When an N atom (in a molecule with no bond to the surface; bonded to 2 C and Si; accepting an H bond from O) of intact adsorbed SiH2(NEt2)2 on OH-terminated amorphous SiO₂ (4.1 OH nm⁻²) (θ = 0.69 nm⁻²) is calculated with PBEsol ΔSCF on r²SCAN+rVV10 geometries (remark: not checked against measurements; one small patch, and a learned potential made the glass; the surface is metastable, as it has a lower form), the core-level N 1s binding-energy shift (relative to N bonded to 2 C and Si in gaseous SiH2(NEt2)2) is 0.31 eV.
When an N atom (in C4H12NSi; bonded to 2 C and Si) of the adsorbed product of the step N-H* + SiH2(NEt2)2 → N-SiH2(NEt2)* + HNEt2 on β-Si₃N₄ (0001) with surface densities of 6.0 nm⁻² for NH₂ and 6.0 nm⁻² for NH (θ = 0.67 nm⁻²) is calculated with r²SCAN ΔSCF on r²SCAN+rVV10 geometries (remark: not checked against measurements; the product may have lower forms), the core-level N 1s binding-energy shift (relative to N bonded to 2 C and Si in gaseous SiH2(NEt2)2) is -1.00 eV, the initial-state part of the N 1s shift (relative to N bonded to 2 C and Si in gaseous SiH2(NEt2)2) is -0.18 eV and the final-state (screening) part of the N 1s shift (relative to N bonded to 2 C and Si in gaseous SiH2(NEt2)2) is -0.82 eV.
When an N atom (bonded to 2 C and Si, and to Hf of the surface) of intact adsorbed SiMe2(NMe2)2 on monoclinic HfO₂(-111) hydroxylated to 2.3 bridged and 2.3 terminal OH groups/nm² (θ = 0.76 nm⁻²) is calculated with r²SCAN ΔSCF on r²SCAN+rVV10 geometries (remark: not checked against measurements), the N 1s core-level shift with respect to N bound to 2 C and Si in gaseous bis(dimethylamino)dimethylsilane is 0.42 eV, the N 1s XPS binding energy shift due to initial-state effects, relative to N attached to 2 C and Si in bis(dimethylamino)dimethylsilane (BDMADMS) vapor is 1.82 eV and the screening contribution to ΔBE(N 1s) relative to N bonded to 2 C and Si in gaseous (CH3)2Si[N(CH3)2]2 is -1.40 eV.